First-principles data

We ran r2SCAN meta-GGA on orthorhombic SrInSn₄ (Immm) and found that its second-order elastic constant C44 is 17.2 GPa, its second-order elastic constant C55 is 23.0 GPa and its second-order elastic constant C66 is 20.1 GPa.
When orthorhombic Au₃In₂Ga (Cmcm) is calculated with r2SCAN meta-GGA, the second-order elastic constant C44 is 45.6 GPa, the second-order elastic constant C55 is 38.4 GPa and the second-order elastic constant C66 is 4.3 GPa.
When CaLa3Y3 (P-1) is calculated with r2SCAN meta-GGA, the second-order elastic constant C11 is 52.3 GPa, the second-order elastic constant C12 is 16.0 GPa, the second-order elastic constant C13 is 17.5 GPa, the second-order elastic constant C22 is 47.0 GPa, the second-order elastic constant C23 is 17.6 GPa and the second-order elastic constant C33 is 50.5 GPa.
We ran r2SCAN meta-GGA on orthorhombic Zr₂ZnSi (Amm2) and found that its second-order elastic constant C44 is 80.6 GPa, its second-order elastic constant C55 is 79.3 GPa and its second-order elastic constant C66 is 137 GPa.
When orthorhombic BiScO₃ (Pnma) is calculated with r2SCAN meta-GGA, the second-order elastic constant C44 is 84.5 GPa, the second-order elastic constant C55 is 68.5 GPa and the second-order elastic constant C66 is 87.0 GPa.
When triclinic CoFe(PO₄)₂ (P1) is calculated with r²SCAN+U, the second-order elastic constant C24 is -16.3 GPa, the second-order elastic constant C25 is -7.4 GPa, the second-order elastic constant C26 is -30.0 GPa, the second-order elastic constant C34 is -17.0 GPa, the second-order elastic constant C35 is -30.1 GPa and the second-order elastic constant C36 is -11.5 GPa.
When monoclinic Cs₂NaCoF₆ (C2/m) is calculated with r²SCAN+U, the second-order elastic constant C46 is 0.6 GPa.
We ran r2SCAN meta-GGA on LuMn6Ge6 (P6/mmm) and found that its second-order elastic constant C11 is 274 GPa, its second-order elastic constant C12 is 65.7 GPa, its second-order elastic constant C13 is 59.1 GPa, its second-order elastic constant C33 is 322 GPa and its second-order elastic constant C44 is 85.3 GPa.
We ran r2SCAN meta-GGA on monoclinic YMg₉Au₃ (C2/m) and found that its second-order elastic constant C11 is 110 GPa, its second-order elastic constant C12 is 41.2 GPa, its second-order elastic constant C13 is 40.1 GPa, its second-order elastic constant C22 is 88.0 GPa, its second-order elastic constant C23 is 53.3 GPa and its second-order elastic constant C33 is 95.4 GPa.
We ran r²SCAN+rVV10 on C18H12F4 (P-1) and found that its second-order elastic constant C44 is 8.3 GPa, its second-order elastic constant C55 is 4.2 GPa, its second-order elastic constant C66 is 8.9 GPa, its second-order elastic constant C14 is 5.6 GPa, its second-order elastic constant C15 is -1.4 GPa and its second-order elastic constant C16 is -1.4 GPa.
When monoclinic C₄H₁₀CuN₂O₄ (C2/m) is calculated with r²SCAN+rVV10, the second-order elastic constant C44 is 4.0 GPa, the second-order elastic constant C55 is 21.5 GPa, the second-order elastic constant C66 is 2.9 GPa, the second-order elastic constant C15 is -8.9 GPa, the second-order elastic constant C25 is -0.6 GPa and the second-order elastic constant C35 is -9.1 GPa.
We ran r2SCAN meta-GGA on monoclinic Mg₂Ag₃Ga (P2/m) and found that its second-order elastic constant C46 is 0.1 GPa.
We ran r2SCAN meta-GGA on cubic TiFeCo₄ (F4̄3m) and found that its second-order elastic constant C11 is 252 GPa, its second-order elastic constant C12 is 157 GPa and its second-order elastic constant C44 is 120 GPa.
We ran r2SCAN meta-GGA on Na3AlF6 (P21/c) and found that its second-order elastic constant C11 is 97.3 GPa, its second-order elastic constant C12 is 43.4 GPa, its second-order elastic constant C13 is 31.1 GPa, its second-order elastic constant C22 is 112 GPa, its second-order elastic constant C23 is 32.6 GPa and its second-order elastic constant C33 is 103 GPa.
When orthorhombic DyIrGe₂ (Immm) is calculated with r2SCAN meta-GGA, the second-order elastic constant C11 is 217 GPa, the second-order elastic constant C12 is 63.5 GPa, the second-order elastic constant C13 is 110 GPa, the second-order elastic constant C22 is 279 GPa, the second-order elastic constant C23 is 88.1 GPa and the second-order elastic constant C33 is 205 GPa.
When orthorhombic Cs₂P₂S₆ (Immm) is calculated with r²SCAN+rVV10, the second-order elastic constant C11 is 35.6 GPa, the second-order elastic constant C12 is 4.0 GPa, the second-order elastic constant C13 is 5.1 GPa, the second-order elastic constant C22 is 15.2 GPa, the second-order elastic constant C23 is 10.4 GPa and the second-order elastic constant C33 is 22.9 GPa.
We ran r2SCAN meta-GGA on orthorhombic La₃Mg₄Pt₄ (Immm) and found that its second-order elastic constant C11 is 117 GPa, its second-order elastic constant C12 is 72.5 GPa, its second-order elastic constant C13 is 66.4 GPa, its second-order elastic constant C22 is 106 GPa, its second-order elastic constant C23 is 49.3 GPa and its second-order elastic constant C33 is 99.5 GPa.
We ran r²SCAN+rVV10 on tetragonal AgGaSiSe₄ (I4̄) and found that its second-order elastic constant C16 is 0.8 GPa.
We ran r2SCAN meta-GGA on YRh2Pt3 (Cmmm) and found that its second-order elastic constant C44 is 76.7 GPa, its second-order elastic constant C55 is 77.9 GPa and its second-order elastic constant C66 is 82.3 GPa.
When orthorhombic PbPdP₂O₇ (Pnma) is calculated with r2SCAN meta-GGA, the second-order elastic constant C11 is 118 GPa, the second-order elastic constant C12 is 46.5 GPa, the second-order elastic constant C13 is 29.4 GPa, the second-order elastic constant C22 is 70.5 GPa, the second-order elastic constant C23 is 21.1 GPa and the second-order elastic constant C33 is 78.0 GPa.
We ran r2SCAN meta-GGA on SrTiO3 (R-3) and found that its second-order elastic constant C15 is 22.6 GPa.
We ran r2SCAN meta-GGA on cubic ScNi₄Zn (F4̄3m) and found that its second-order elastic constant C11 is 250 GPa, its second-order elastic constant C12 is 128 GPa and its second-order elastic constant C44 is 86.7 GPa.
When rhombohedral LuBiO₃ (R3̄) is calculated with r2SCAN meta-GGA, the second-order elastic constant C15 is -1.0 GPa.
When monoclinic Ba₂SrGe₂ (C2/c) is calculated with r2SCAN meta-GGA, the second-order elastic constant C44 is 17.8 GPa, the second-order elastic constant C55 is 18.9 GPa, the second-order elastic constant C66 is 21.0 GPa, the second-order elastic constant C15 is -10.4 GPa, the second-order elastic constant C25 is -4.9 GPa and the second-order elastic constant C35 is 3.6 GPa.